First-principles data

oxygen vacancy (V_O) close to the interface of ZnO(11-20) with amorphous Al2O3, distance to interface 2 = 5.3 Å, in a-Al2O3, Al coordination number 3 by TASK (remark: one site in one model; one charge is only metastable; a nearby site is lower; a lower state of another sort isn't counted; not converged with the cell's size; a lower structure may be missing; the same calculation in HSE06 missed its lab check) => defect transition level (+2/+1) above EV of ZnO 4.19 eV, defect transition level (+2/0) above EV of ZnO 3.07 eV